First-principles data

With LAK on r²SCAN geometries, we obtain for a Ga atom (bonded to 4 O at 1.84 to 1.88 Å) in a-GaZnO (Ga:Zn = 5:1) (defect-free, quenched sample 5) (remark: such values missed their lab check; a learned potential made the glass) a quadrupole coupling C_Q of ⁷¹Ga of -11.3 MHz.
Calculations on a Ga atom (bonded to 5 O; 3.56 Å from the defect) at interstitial H (charge +1; as a hydroxyl; nearest metals Ga at 2.3 Å, Ga at 2.4 Å, Zn at 2.5 Å, Zn at 2.9 Å and Ga at 3.1 Å) in amorphous InGaZnO_x (In/Ga/Zn molar ratio 1/3/2) with r²SCAN (remark: such values missed their lab check; a learned potential made the glass; includes a lasting rearrangement of the glass) yield a quadrupole coupling C_Q of ⁷¹Ga of 10.4 MHz and a field-gradient asymmetry η of 0.39.
Calculations on a Ga atom (bonded to 5 O at 1.83 to 2.01 Å) in amorphous In-Ga-Zn oxide (In:Ga:Zn = 1:2:1) (defect-free, quenched sample 8) with LAK on r²SCAN geometries (remark: such values missed their lab check; a learned potential made the glass) yield a quadrupole coupling C_Q of ⁷¹Ga of -8.6 MHz.
Calculations on a Ga atom (bonded to 5 O; 3.21 Å from the defect) at an O vacancy holding one H (charge -1; as H on metal; the missing O was bonded to 2 In and 2 Ga; nearest metals Ga at 1.6 Å, Ga at 1.7 Å, In at 2.5 Å, In at 2.9 Å and In at 3.5 Å) in amorphous In-Ga-Zn oxide (In:Ga:Zn = 3:2:1) with r²SCAN (remark: such values missed their lab check; a learned potential made the glass; metals trap two of the electrons, and in HSE06 such forms are almost never as stable as charge +1; includes a lasting rearrangement of the glass) yield a quadrupole coupling C_Q of ⁷¹Ga of 5.9 MHz and a field-gradient asymmetry η of 0.71.
Calculations on a Ga atom (neighbours O at 1.81, 1.85 and 1.86 Å; H at 1.62 Å; nearest metal Ga at 2.95 Å; 1.62 Å from the defect) at an O vacancy holding two H (charge 0; as two H on metals; the missing O was bonded to 3 Ga and 1 Zn; nearest metals Ga at 1.7 Å, Ga at 2.0 Å, Ga at 2.4 Å, Zn at 2.7 Å and Ga at 3.5 Å) in amorphous In-Ga-Zn oxide (In:Ga:Zn = 1:4:1) with LAK on r²SCAN geometries (remark: such values missed their lab check; a learned potential made the glass) yield a quadrupole coupling C_Q of ⁷¹Ga of -17.0 MHz and a field-gradient asymmetry η of 0.69.
Calculations on a Ga atom (bonded to 4 O; 2.82 Å from the defect) at interstitial H (charge -1; as a hydroxyl; nearest metals Ga at 2.3 Å, Ga at 2.8 Å, Ga at 2.8 Å, Ga at 2.8 Å and Ga at 3.2 Å) in a-InGaO (In:Ga = 1:5) with r²SCAN (remark: such values missed their lab check; a learned potential made the glass; the structure isn't a minimum in HSE06; metals trap two of the electrons, and in HSE06 such forms are almost never as stable as charge +1; the sign means little, as η is near 1) yield a quadrupole coupling C_Q of ⁷¹Ga of -14.3 MHz and a field-gradient asymmetry η of 0.99.
With r²SCAN with semicore states, we obtain for a Ga atom (bonded to 4 O at 1.79 to 1.89 Å) (the higher in coupling of 2 such) in am-Ga2O3 (defect-free, quenched sample 6) (remark: such values missed their lab check; a learned potential made the glass) a quadrupole coupling C_Q of ⁷¹Ga of 12.5 MHz.
With r²SCAN, we obtain for a Ga atom (bonded to 6 O; 2.57 Å from the defect) at an O vacancy holding two H (charge +2; as one H on metal and a hydroxyl; the missing O was bonded to 2 In and 2 Ga; nearest metals Ga at 1.8 Å, Ga at 1.9 Å, In at 2.7 Å, In at 3.2 Å and Ga at 3.5 Å) in amorphous In-Ga oxide (In:Ga = 2:1) (remark: such values missed their lab check; a learned potential made the glass; includes a lasting rearrangement of the glass) a quadrupole coupling C_Q of ⁷¹Ga of 5.7 MHz and a field-gradient asymmetry η of 0.43.